Simulation summary

When a neutral W vacancy (site 1 of 4) in W4S7Se in P3m1 (48-atom cell) is calculated with DFT-PBE, the largest on-site spin moment is 0.000 Bohr magnetons. We ran PET-OMAD-S (machine-learned potential) on Al substituting for Si (site 1 of 5) in Ge7Si5 in R3 (1 in 10) and found that its energy of substitution is 0.44 eV.